PtPdSe$_{2}$S$_{2}$ in #14 / PET-MAD-S 1.6 (machine-learned potential) (remark: doubtful: it relaxed to a cell whose proportions differ from the given one's by over 8%) / compression modulus: 32 GPa